According to r²SCAN, Zn2SnO4 (P4122):In_Zn 6.25%, 1.5×10²¹ cm⁻³ (periodic array of neutral dopants, site beside 6 O, at the undoped r2SCAN lattice, site symmetry 2) (remark: not checked against measurements; another form is close in energy, and other methods may prefer it) has a lattice strain Δc/c₀ at zero stress of 0.649 %, a linear strain transverse to c on releasing the cell constraint of 0.586 %, a (Δa/a)/N_dopant of 3.93 Å3 and a calculated shift in band-gap energy when only the dopants' lattice strain is included of -0.077 eV.
According to r²SCAN, 4H-SiC (P63mc) with Cd on 6.25% of the C sites (3.0×10²¹ cm⁻³) (periodic array of neutral dopants, site beside 4 Si (hexagonal), at the undoped r2SCAN lattice, site symmetry 3m) (remark: not checked against measurements; the structure may be peculiar to so small a cell; another form is close in energy, and other methods may prefer it) has a lattice strain Δc/c₀ at zero stress of 3.385 %, a linear strain transverse to c on releasing the cell constraint of 1.251 %, a (Δa/a)/N_dopant of 6.49 Å3 and a calculated shift in band-gap energy when only the dopants' lattice strain is included of -0.105 eV.